Calculated properties

## tetragonal W7Si3 (space group #97)
DFT (r2SCAN) results
volume: 14.7 Å³ per atom

## triclinic Zn7W3O13 (space group #1)
the learned potential PET-MAD, at its own relaxed structure and not DFT's results
volume after relaxation with a machine learning potential: 12.57 Å³ per atom
MLIP formation energy (MLIP-relaxed structures): -1.706 eV/atom
MLIP energy above competing phases (MLIP-relaxed structures): 139 meV/atom

## WNi3Cu2 (space group Pmc21)
DFT (r2SCAN) results
net magnetic moment μ: 0.00 μ_B/atom

## ZnSn2Sb2 (space group C2/m), (10-1) surface
r2SCAN+rVV10 results
work function Φ: 4.04 eV

## cubic Fe3NiPd4Al8 (space group #221)
r2SCAN+rVV10 results
ΔEf: -0.62 eV/atom

## TeO3 (space group P41212)
DD-r2SCANH with spin-orbit coupling results
difference between the lowest direct and fundamental band gaps (E_dir − Eg) in DD-r2SCANH: 0.05 eV

## monoclinic CoF4 (space group #14)
r2SCAN+U results
shear elastic modulus: 15 GPa
E: 37 GPa

## rhombohedral Ca4V3O7 (space group #148)
r2SCAN+U results
volume: 11.9 Å³ per atom